Calculated properties

Calculations on PtO2N2Cl6 (P21/c) with r²SCAN+rVV10 yield an energy of formation of -0.41 eV per atom.